Calculated properties

Compound; Symmetry; Case; Theory; Distance from the K atom to its nearest neighbour, S (charge -1) [Å]; Displacement of the K atom from the lattice site (charge -1) [Å]
Ge4Se3S; P-1; K on Ge's site, an ordered alloy, on the 2i site with 1 S + 2 Se neighbours at a mean 2.53 Å; r2SCAN+rVV10; 3.08; 0.54